Task: estimate the EAM (force field) result for Pt (Im-3m).
Answer: total energy with respect to the face-centered cubic phase 19.58 meV/atom

Task: estimate the MEAM (force field) result for palladium (Cmcm, no. 63).
Answer: total energy with respect to the face-centered cubic phase 190.5 meV/atom

Task: estimate the MEAM (force field) result for 9R Li (R-3m).
Answer: total energy with respect to the face-centered cubic phase 0.29 meV/atom

Task: estimate the DFT-PBEsol result for Cu (Im-3m) (remark: doubtful: it includes the strain energy of another functional's geometry).
Answer: total energy with respect to the face-centered cubic phase 35.09 meV/atom